Calculations on a Ba(Al) center in alpha-Al2O3 [R-3c, #167] (q = -1, Ba displaced from the lattice site after relaxation) with r²SCAN yield a displacement of Ba from the lattice site of 0.61 Å. With r²SCAN, we obtain for a Ba(C) center in 3C-SiC [F-43m, #216] (in the q = +4 charge state) a displacement of Ba from the lattice site of 0.00 Å.